{"formula": "monoclinic hafnium oxide", "case": "S-H pair (S_{O}–H_{i}), charge -1, on the O site with 3 Hf at 2.04 to 2.14 Å, atom: Hf with 1 H at 1.91 Å, 6 O at 2.04 to 2.38 Å and 1 S at 2.38 Å, 1.9 Å from the defect", "xc": "DFT-r2SCAN", "ground-state Bader charge of Hf [e]": 2.46, "Δq_Bader(Hf) relative to the pristine bulk [e]": -0.19}
{"formula": "HfZrO4", "sg": "Pc", "case": "Ga on Hf's site next to N on O's site, polar orthorhombic phase, Hf and Zr in alternate (001) planes, charge -2, on the O site with 2 Hf at 2.12 to 2.24 Å and 2 Zr at 2.15 to 2.26 Å", "xc": "DFT-r2SCAN", "Bader partial charge q on one hafnium atom lying 2.8 Å from the defect center [e]": 2.63, "Bader partial charge q on one zirconium atom lying 2.8 Å from the defect center [e]": 2.62, "Bader partial charge q on one oxygen atom lying 2.9 Å from the defect center [e]": -1.33, "Bader partial charge q on one oxygen atom lying 3.0 Å from the defect center [e]": -1.32, "Bader partial charge q on one oxygen atom lying 3.3 Å from the defect center [e]": -1.35, "Bader partial charge q on one oxygen atom lying 3.4 Å from the defect center [e]": -1.33}
{"formula": "TaN(001)/m-HfO2(001)/TaN(001) stack", "case": "Hf atom (bonded to 5 O at 2.02 to 2.25 Å and 1 N at 2.20 Å; 2.4 Å into the monoclinic HfO2(001) from the electrode's outer plane) in a stack", "xc": "DFT-r2SCAN", "remark": "one small model of the interface; the stack has a lower, rebuilt form", "ground-state Bader charge of Hf [e]": 2.64, "electron gain on the core-hole atom in bands within about 1 eV of the Fermi level": 0.56}
{"formula": "α-cristobalite SiO2(101) with 4.9 single silanols per nm²", "case": "Hf atom (in C6H17HfN2; bonded to H and 2 N, and to 2 O of the surface) of the adsorbed product of the step O-Hf(NEtMe)3* + H2 → O-HfH(NEtMe)2* + HNEtMe (earlier: Hf(NEtMe)4 binds at O-H and loses NEtMe as HNEtMe), coverage 0.61 per nm²", "xc": "r²SCAN on r²SCAN+rVV10 geometries", "remark": "the product may have lower forms", "ground-state Bader charge of Hf [e]": 2.35, "Hf Bader charge (core-hole state, incl. hole charge) [e]": 2.34, "Bader electron gain ΔN of the adsorbate in response to core ionization (overestimates the transferred charge)": 0.23}